Computed values

Cu$_2$La$_3$Zn$_4$ in C2/m, No. 12
functional: DFT (PBEsol)
compression modulus: 62 GPa